Simulation summary

According to revPBE, orthorhombic Sc6AlIn3N10 (space group Amm2) (remark: doubtful: it includes the strain energy of another functional's geometry) has a mixing energy relative to Sc3In2N5 and Sc3Al2N5 in the I4/mmm structure of 11.60 meV/atom.